Computed values

orthorhombic GeN2Zn, uniaxial strain ∥ [001]: +1%
functional: PET-MAD-S 1.6 (machine-learned potential)
E(ε) − E(0): 1.163 meV atom⁻¹
uniaxial normal stress (compression negative): 3.353 GPa

Co3Si in Pm-3m, moments aligned ferromagnetically
functional: HSE06
remark: doubtful: it includes the strain energy of another functional's geometry
formation energy: -0.21 eV/atom

MgOSc2Sn in P4/mmm
functional: r²SCAN
atomic volume: 19.4 Å3/atom

Sr4Pd3Sn in Pmm2, on the lattice of Sr4Ag3Sn
functional: PBEsol
density of states within about 0.2 eV of the Fermi energy: 0.564 states/eV per atom

Ga2Se2Te in I4_1md, -1% (100) biaxial strain
functional: HSE06
theoretical energy band gap: 2.58 eV

NbNiRuSi3 in R3m
functional: PET-OMat-S (machine-learned potential)
formation energy: -0.35 eV/atom

BiOF in R-3m
functional: HSE06+D3
lattice constant a: 3.968 angstrom
c lattice constant: 20.24 angstrom
mass per unit volume: 8.805 g cm⁻³
nearest-neighbor distance averaged over all atoms: 2.304 angstrom
shortest F–neighbor distance in the first coordination shell: 2.490 angstrom
largest F–ligand distance in the first coordination shell: 2.976 angstrom
measured: BiOF (zavaritskite, P4/nmm): density = 9.21 g/cm³ (from X-ray cell)

InSe3Y in R3m
functional: rev-vdW-DF2
elastic modulus C13: 17.95 GPa
elastic modulus C33: 48.57 GPa
elastic modulus C44: 13.08 GPa
Voigt-Reuss-Hill Poisson ratio ν_VRH: 0.283

cubic perovskite Cl3MnTl in Pm-3m
functional: DD-RSH-CAM
total magnetic moment per atom: 0.00 μB/atom

CuAl2-type FeSn2, under +4.5% shear between [100] and [001]
functional: WC
density of states within about 0.2 eV of the Fermi energy: 0.531 states/eV per atom
DOS spin polarization near EF: -21.94 %
largest local spin magnetic moment μ_spin: 1.550 μ_B
measured: unstrained FeSn2 (tetragonal, I4/mcm): ordered moment = 1.6 μB (for Fe, neutron diffraction)

Pd10TaV in C2/m
functional: PBEsol
density of states within about 0.4 eV of the Fermi energy: 0.806 states/eV per atom
DOS spin polarization near EF: 17.77 %
largest local spin magnetic moment μ_spin: 0.884 μ_B

Pd2Si in P-62m
functional: HISS
density of states within about 0.2 eV of the Fermi energy: 0.153 states/eV per atom